Calculated properties

* CuGe2La2Pt (space group P-6m2): LAK atomic volume 23.6 Å^3/atom
* NTi2Zn (space group R-3m): r2SCAN+D3(BJ)-ATM atomic volume 12.8 Å^3/atom